First-principles data

[r²SCAN on HSE06 geometries] Si, nearest-neighbor Cr_i–Ge_Si pair, +1 charge state, S = 5/2, near-C2v symmetry: net spin magnetization summed over all Cr sites = 3.76 electrons, net spin magnetization summed over all Ge sites = 0.05 electrons, net spin magnetization summed over all Si sites = 1.19 electrons